First-principles data

Q: What does PBEsol ΔSCF on HSE06 geometries give for an O atom (bonded to 1 H at 0.97 Å, 2 Zn at 1.99 to 2.02 Å and 1 In at 2.28 Å; bonded to the added H; 1.0 Å into the amorphous InGaZnO4 from the interface) at interstitial H (charge +1; 0.1 Å into the amorphous InGaZnO4 from the interface) in a stack of atomistic model 2 of the all-amorphous SiO₂-on-InGaZnO₄ stack (remark: atoms' shifts narrowly missed their lab check; one small model of the interface)?
A: The core-level O 1s binding-energy shift (relative to the same atom without the defect) is 2.89 eV, the initial-state part of the O 1s shift (relative to the same atom without the defect) is 2.19 eV and the final-state (screening) part of the O 1s shift (relative to the same atom without the defect) is 0.70 eV.

Q: What does PBEsol ΔSCF on HSE06 geometries give for an O atom (bonded to 2 Si at 1.62 to 1.63 Å with an angle of 120°; 2.7 Å from the defect's centre; 5.8 Å into the amorphous SiO2 from the interface) at an O vacancy (charge 0; 5.1 Å into the amorphous SiO2 from the interface) in a stack of SiO₂/Si(111) interface (remark: atoms' shifts narrowly missed their lab check; one small model of the interface)?
A: The core-level O 1s binding-energy shift (relative to the mean line inside the amorphous SiO2 without the defect) is -0.14 eV, the initial-state part of the O 1s shift (relative to the mean line inside the amorphous SiO2 without the defect) is 0.01 eV and the final-state (screening) part of the O 1s shift (relative to the mean line inside the amorphous SiO2 without the defect) is -0.15 eV.

Q: What does PBEsol ΔSCF on HSE06 geometries give for an O atom (bonded to 2 Si at 1.61 Å with an angle of 142°; 4.1 Å from the defect's centre; 3.6 Å into the amorphous SiO2 from the interface) at a Si dangling bond (backed by three O) (charge 0; spin moment 1 μB; 4.3 Å into the amorphous SiO2 from the interface) in a stack of SiO₂ on strained Si₀.₇₅Ge₀.₂₅(110) lattice-matched in plane to Si (remark: atoms' shifts narrowly missed their lab check; one small model of the interface; the mean of any spin-split line)?
A: The core-level O 1s binding-energy shift (relative to the mean line inside the amorphous SiO2 without the defect) is -0.15 eV.

Q: What does r2SCAN ΔSCF on HSE06 geometries give for an O atom (bonded to 3 Al at 1.78 to 1.89 Å; 5.5 Å into the amorphous Al2O3 from the interface) in a stack of amorphous SiO₂ capped with amorphous Al₂O₃ (remark: atoms' shifts narrowly missed their lab check; one small model of the interface)?
A: The core-level O 1s binding-energy shift (relative to the mean line inside the amorphous Al2O3) is 0.49 eV.

Task: estimate the HSE06 ΔSCF on r2SCAN geometries result for the O atom (of those within 4 Å) whose 1s level changes most at interstitial H (charge -1) in InGaZnO₄ (amorphous, quench rate = 3 K/ps) (remark: not checked against measurements; a learned potential made the glass; without the cell's charged background, about 0.2 eV higher per unit of positive charge; most sites include a lasting rearrangement of the glass; most sites probably have a lower form).
Answer: core-level O 1s binding-energy shift (relative to its element's mean in the defect-free film, mean over the 3 sites where it's bonded to 1 In, 1 Ga and 1 Zn) -0.43 eV and core-level O 1s binding-energy shift (relative to its element's mean in the defect-free film, mean over the 3 sites where it's bonded to 1 In, 1 Ga and 2 Zn) -0.04 eV

Task: estimate the r2SCAN ΔSCF result for an O atom (bonded to 3 Al at 1.76 to 1.84 Å; 5.3 Å into the amorphous Al2O3 from the electrode's outer plane) in a stack of amorphous Al2O3 between W(110) electrodes with 6.2 more O per nm² (remark: atoms' shifts narrowly missed their lab check; one small model of the interface; the stack has a lower, rebuilt form; the shift's zero is unsure by a few tenths of an eV).
Answer: core-level O 1s binding-energy shift (relative to the mean line 3 to 5.5 Å from the metal in the amorphous Al2O3) 0.28 eV

Task: estimate the HSE06 ΔSCF result for an O atom (bonded to 3 Zr at 2.12 to 2.35 Å and 1 Hf at 2.19 Å; 4.0 Å into the amorphous Hf0.5Zr0.5O2 from the SiO2/Hf0.5Zr0.5O2 interface nearest the channel's upper face) in a stack of Hf₀.₅Zr₀.₅O₂/SiO₂ (IL)/Si(001) (remark: atoms' shifts narrowly missed their lab check; one small model of the interface; includes this model's interface dipole).
Answer: core-level O 1s binding-energy shift (relative to the mean line inside the amorphous SiO2 on the channel's upper face) -1.51 eV

Task: estimate the PBEsol ΔSCF on HSE06 geometries result for an O atom (bonded to 1 Si at 1.59 Å and 1 Ga at 1.78 Å with an angle of 131°; 1.5 Å into the amorphous SiO2 from the interface at the N face (000-1) of GaN) in a stack of SiO₂/GaN system (polar GaN orientations) (remark: atoms' shifts narrowly missed their lab check; one small model of the interface).
Answer: core-level O 1s binding-energy shift (relative to the mean line inside the amorphous SiO2) -1.16 eV, initial-state part of the O 1s shift (relative to the mean line inside the amorphous SiO2) -0.33 eV and final-state (screening) part of the O 1s shift (relative to the mean line inside the amorphous SiO2) -0.83 eV

Q: What does r2SCAN ΔSCF on HSE06 geometries give for an O atom (bonded to 2 Al at 1.75 to 1.91 Å and 1 In at 2.21 Å; 2.5 Å from the defect's centre; 0.9 Å into the amorphous Al2O3 from the interface) at an O vacancy (charge 0; 0.1 Å into the amorphous In3GaZn2O8 from the interface) in a stack of amorphous In₃GaZn₂O₈ capped with amorphous Al₂O₃ (remark: atoms' shifts narrowly missed their lab check; one small model of the interface; not converged with the cell's size)?
A: The core-level O 1s binding-energy shift (relative to the same atom without the defect) is 0.42 eV.

Task: estimate the HSE06 ΔSCF on r2SCAN geometries result for an O atom (neighbours Ga at 1.81 Å (which has 4 O), Zn at 1.94 Å (4 O), Ga at 1.98 Å (4 O); 2.94 Å from the defect) at an O vacancy (charge 0; the missing O was bonded to 1 In, 1 Ga and 2 Zn; nearest metals Ga at 1.6 Å, Zn at 1.7 Å, In at 2.4 Å, Zn at 2.6 Å and Zn at 3.3 Å) in a-InGaZnO (In:Ga:Zn = 1:1:4) (remark: not checked against measurements; a learned potential made the glass).
Answer: core-level O 1s binding-energy shift (relative to its element's mean in the defect-free film) -0.33 eV

Q: What does PBEsol ΔSCF on r2SCAN+rVV10 geometries give for an O atom (bonded to C) of intact adsorbed CO on bare NiSi(010), in the setting Pnma, whose b is the shortest axis (coverage 0.89 per nm²) (remark: not checked against measurements; the thin slab distorts; the surface is metastable, as it has a lower form)?
A: The core-level O 1s binding-energy shift (relative to O bonded to C in gaseous CO, after adding the adsorbate-free surface's work function) is -5.21 eV.

Task: estimate the r2SCAN ΔSCF result for the hydrogen–silicon complex (Hᵢ–Si(Al)) in α-Al₂O₃ in #167 (charge 0, atom: O with 1 Si at 1.75 Å and 3 Al at 1.91 to 2.05 Å, 1.8 Å from the defect) (remark: such values missed their lab check).
Answer: core-level O 1s binding-energy shift (relative to the perfect crystal) 0.89 eV, initial-state part of the O 1s shift (relative to the perfect crystal) 0.93 eV and final-state (screening) part of the O 1s shift (relative to the perfect crystal) -0.04 eV

Task: estimate the PBEsol ΔSCF on HSE06 geometries result for an O atom (bonded to 3 Si at 1.74 to 1.80 Å; 0.1 Å from the defect's centre; 3.0 Å into the amorphous Si4O5N2 from the interface) at an N vacancy (charge +1; 3.0 Å into the amorphous Si4O5N2 from the interface) in a stack of Si4O5N2 on Si(001) (remark: atoms' shifts narrowly missed their lab check; one small model of the interface; atoms move off their sites).
Answer: core-level O 1s binding-energy shift (relative to the same atom without the defect) 2.91 eV, initial-state part of the O 1s shift (relative to the same atom without the defect) 2.94 eV and final-state (screening) part of the O 1s shift (relative to the same atom without the defect) -0.03 eV

Task: estimate the PBEsol ΔSCF on HSE06 geometries result for an O atom (bonded to 4 Al at 1.87 to 1.93 Å; 4.4 Å into the amorphous Al2O3 from the interface) in a stack of Al₂O₃/In-terminated InP(001) (remark: atoms' shifts narrowly missed their lab check; one small model of the interface).
Answer: core-level O 1s binding-energy shift (relative to the mean line inside the amorphous Al2O3) 0.36 eV, initial-state part of the O 1s shift (relative to the mean line inside the amorphous Al2O3) 0.35 eV and final-state (screening) part of the O 1s shift (relative to the mean line inside the amorphous Al2O3) 0.01 eV

Q: What does r2SCAN ΔSCF on r2SCAN+rVV10 geometries give for an O atom (in C2H4O2; bonded to H and C) of reacted acetic acid (inserted into a surface Si-Si bond) on Si(100)-2×1 surface saturated with H–Si–Si–OH dimers, all oriented the same way within a row (coverage 0.85 per nm²) (remark: not checked against measurements; other products may be lower)?
A: The core-level O 1s binding-energy shift (relative to O bonded to H and C in gaseous AcOH) is -2.74 eV, the initial-state part of the O 1s shift (relative to O bonded to H and C in gaseous AcOH) is -0.55 eV and the final-state (screening) part of the O 1s shift (relative to O bonded to H and C in gaseous AcOH) is -2.19 eV.

Q: What does LAK ΔSCF on r2SCAN geometries give for an O atom (of a hydroxyl; neighbours Zn at 2.06 Å (which has 4 O), In at 2.28 Å (6 O), In at 2.29 Å (6 O); H at 0.972 Å; 0.97 Å from the defect) at interstitial H (charge +1; as a hydroxyl; nearest metals Zn at 2.5 Å, In at 2.6 Å, In at 2.6 Å, Zn at 2.6 Å and Zn at 2.9 Å) in indium zinc oxide (amorphous, 1 In per 1 Zn) (remark: a learned potential made the glass; includes a lasting rearrangement of the glass; without the cell's charged background, about 0.2 eV higher per unit of positive charge)?
A: The core-level O 1s binding-energy shift (relative to its element's mean in the defect-free film) is 1.86 eV.

Task: estimate the HSE06 ΔSCF on r2SCAN+rVV10 geometries result for an O atom (in Cl3H2HfO3Zr; bonded to H, Hf and Zr) of the adsorbed product of the step Hf-O-H* + ZrCl4 → Hf-O-ZrCl3* + HCl (earlier: HfCl4 binds at O-H and loses Cl as HCl, then H2O replaces the grafted group's Cl with OH, releasing HCl (three times)) on hydroxylated α-cristobalite SiO₂(101) (single silanols, 4.9 OH/nm²) (coverage 0.61 per nm²) (remark: not checked against measurements; the product may have lower forms).
Answer: core-level O 1s binding-energy shift (relative to O bonded to 2 H in gaseous H2O) -1.40 eV

Q: What does PBEsol ΔSCF on r2SCAN geometries give for a vacancy of Ti in tetragonal SrTiO3 in I4/mcm (charge -4, atom: O with 1 Ti at 1.78 Å and 4 Sr at 2.58 to 2.66 Å, 2.1 Å from the defect) (remark: such values missed their lab check)?
A: The core-level O 1s binding-energy shift (relative to the same site in the perfect crystal) is -0.47 eV and the core-level O 1s binding-energy shift (relative to the mean over O's sites in the perfect crystal) is -0.46 eV.

Task: estimate the HSE06 ΔSCF result for an O atom (bonded to 2 Al at 1.81 to 1.90 Å and 1 Ga at 1.87 Å; 2.7 Å from the defect's centre; 0.8 Å into the amorphous Al2O3 from the interface at the Ga face (0001) of GaN) at an O vacancy (charge 0; 0.8 Å into the amorphous Al2O3 from the interface at the Ga face (0001) of GaN) in a stack of (0001) GaN capped with Al₂O₃ (remark: atoms' shifts narrowly missed their lab check; one small model of the interface; the glass has partly ordered).
Answer: core-level O 1s binding-energy shift (relative to the same atom without the defect) 0.12 eV

Task: estimate the HSE06 ΔSCF on r2SCAN+rVV10 geometries result for an O atom (in ClMoO2; bonded to Mo) of the adsorbed product of the step O-H* + MoO2Cl2 → O-MoO2Cl* + HCl on OH-terminated m-HfO₂(001) (7.6 bridging OH nm⁻²) (coverage 0.95 per nm²) (remark: not checked against measurements; the product may have lower forms).
Answer: core-level O 1s binding-energy shift (relative to O bonded to Mo in gaseous MoO2Cl2) -2.56 eV

Q: What does HSE06 ΔSCF on r2SCAN+rVV10 geometries give for an O atom (in C2H5O; bonded to C, and to Ga of the surface) of reacted EtOH (split into C2H5O (on Ga) and H (on N)) on bare GaN (101̄0) substrate (coverage 1.01 per nm²) (remark: not checked against measurements; other products may be lower)?
A: The core-level O 1s binding-energy shift (relative to O bonded to H and C in gaseous EtOH) is -3.47 eV.

Task: estimate the PBEsol ΔSCF on r2SCAN+rVV10 geometries result for an O atom (bonded to C, and to Ru of the surface) of intact adsorbed acetic acid on Ru(0001), with a quarter layer of O in hcp hollows (2×2) (coverage 0.99 per nm²) (remark: not checked against measurements).
Answer: core-level O 1s binding-energy shift (relative to O bonded to C in gaseous AcOH, after adding the adsorbate-free surface's work function) -0.82 eV

Task: estimate the PBEsol ΔSCF on r2SCAN+rVV10 geometries result for an O atom (bonded to H, and to Si and Co of the surface) of intact adsorbed OH on bare CoSi₂(111) slab whose topmost trilayer is Si–Co–Si (coverage 0.91 per nm²) (remark: not checked against measurements).
Answer: core-level O 1s binding-energy shift (relative to O bonded to 2 H in gaseous H2O, after adding the adsorbate-free surface's work function) -2.64 eV

Q: What does r2SCAN ΔSCF on HSE06+D3(BJ) geometries give for the mean line of the regular O atoms inside the amorphous Al2O3 in a stack of a-Al₂O₃ on SnO(001) (remark: one small model of the interface; includes this model's interface dipole)?
A: The core-level O 1s binding-energy shift (relative to the mean line inside the SnO) is 1.38 eV.

Q: What does HSE06 ΔSCF on r2SCAN+rVV10 geometries give for an O atom (in a molecule with no bond to the surface; bonded to H and C; donating an H bond to N) of intact adsorbed HCOOH on NH₂/NH-terminated β-Si₃N₄(0001) with 6.0 NH₂ nm⁻² and 6.0 NH nm⁻² (coverage 0.67 per nm²) (remark: not checked against measurements)?
A: The core-level O 1s binding-energy shift (relative to O bonded to H and C in gaseous HCOOH) is -3.69 eV.

Task: estimate the LAK ΔSCF on r2SCAN geometries result for an O atom (of a hydroxyl; neighbours In at 2.18 Å (which has 5 O), In at 2.25 Å (5 O), In at 2.29 Å (6 O); H at 1.007 Å; 1.01 Å from the defect) at interstitial H (charge +1; as a hydroxyl; nearest metals In at 2.5 Å, In at 2.7 Å, In at 2.7 Å, Ga at 2.8 Å and Ga at 2.9 Å) in amorphous In-Ga oxide (In:Ga = 3:1) (remark: a learned potential made the glass; includes a lasting rearrangement of the glass; without the cell's charged background, about 0.2 eV higher per unit of positive charge).
Answer: core-level O 1s binding-energy shift (relative to its element's mean in the defect-free film) 1.85 eV

Q: What does HSE06 ΔSCF on r2SCAN geometries give for an O atom (neighbours Ga at 1.91 Å (which has 3 O), In at 2.20 Å (6 O), In at 2.22 Å (5 O), In at 2.31 Å (6 O); 2.61 Å from the defect) at an O vacancy holding one H (charge -1; as H on metal; the missing O was bonded to 2 In and 1 Ga; nearest metals In at 1.7 Å, In at 1.8 Å, In at 2.1 Å, In at 3.0 Å and In at 3.6 Å) in a-InGaZnO (In:Ga:Zn = 4:1:1) (remark: not checked against measurements; a learned potential made the glass; it may ionize in a larger cell; metals trap two of the electrons, and in HSE06 such forms are almost never as stable as charge +1; without the cell's charged background, about 0.2 eV higher per unit of positive charge)?
A: The core-level O 1s binding-energy shift (relative to its element's mean in the defect-free film) is 0.13 eV.

Q: What does r2SCAN ΔSCF give for an O atom (bonded to 2 Ti at 1.99 to 2.14 Å and 2 Zr at 2.17 to 2.23 Å; 1.8 Å into the monoclinic ZrO2(010) from the electrode's outer plane) in a stack of monoclinic ZrO₂(010) slab contacted on both sides by TiN(001), with a surplus of 5.5 O atoms nm⁻² (remark: atoms' shifts narrowly missed their lab check; one small model of the interface; the shift's zero is unsure by a few tenths of an eV)?
A: The core-level O 1s binding-energy shift (relative to the mean line 3 to 5.5 Å from the metal in the monoclinic ZrO2(010)) is -0.31 eV.

Task: estimate the r2SCAN ΔSCF on r2SCAN+rVV10 geometries result for an O atom (bonded to C, and to Al of the surface; one of 2 alike) of intact adsorbed CO2 on bare AlN(10-10) (coverage 1.08 per nm²) (remark: not checked against measurements).
Answer: core-level O 1s binding-energy shift (relative to O bonded to C in gaseous CO2) -4.32 eV, initial-state part of the O 1s shift (relative to O bonded to C in gaseous CO2) -1.63 eV and final-state (screening) part of the O 1s shift (relative to O bonded to C in gaseous CO2) -2.69 eV

Task: estimate the HSE06 ΔSCF result for an O atom (bonded to 4 La at 2.33 to 2.57 Å; 5.7 Å into the amorphous La2O3 from the interface) in a stack of amorphous HfO₂ capped with amorphous La₂O₃ (remark: atoms' shifts narrowly missed their lab check; one small model of the interface).
Answer: core-level O 1s binding-energy shift (relative to the mean line inside the amorphous La2O3) -0.06 eV

Q: What does LAK ΔSCF on r2SCAN geometries give for an O atom (bonded to 3 Hf at 2.07 to 2.16 Å; 2.0 Å from the defect's centre; 3.6 Å into the monoclinic HfO2(010) from the electrode's outer plane) at an O vacancy (2.0 Å into the monoclinic HfO2(010) from the electrode's outer plane) in a stack of monoclinic HfO₂(010) slab contacted on both sides by TiN(001) (remark: atoms' shifts narrowly missed their lab check; one small model of the interface; the stack has a lower, rebuilt form; the shift's zero is unsure by a few tenths of an eV)?
A: The core-level O 1s binding-energy shift (relative to the mean line 3 to 5.5 Å from the metal in the monoclinic HfO2(010) without the defect) is -0.35 eV.

Q: What does PBEsol ΔSCF on r2SCAN+rVV10 geometries give for an O atom (bonded to Mo, and to Al and 2 Ru of the surface) of intact adsorbed MoOCl4 on bare RuAl (110) substrate (coverage 1.00 per nm²) (remark: not checked against measurements; at best metastable, as a reacted form is lower)?
A: The core-level O 1s binding-energy shift (relative to O bonded to Mo in gaseous MoOCl4, after adding the adsorbate-free surface's work function) is -2.93 eV.